{"compound": "splitting of RuH(PF2)(PF3)2* into co-products RuH(PF3)2* and PF2* on the (0001) face of ruthenium", "method": "RPBE//rev-vdW-DF2", "remark": "this method puts whole depositions too far uphill; a bond is so stretched that an adsorbate may be little more than its pieces; a ligand is bound by another atom than usual", "reaction energy (each species adsorbed separately) [eV]": 0.57}
{"compound": "surface reaction CH2CCHCCH2_ads → CH2CCHCCH_ads + H_ads on single-crystal Mo(111)", "method": "r2SCAN+rVV10//rev-vdW-DF2", "remark": "not checked against measurements", "reaction energy (each species adsorbed separately) [eV]": -0.49}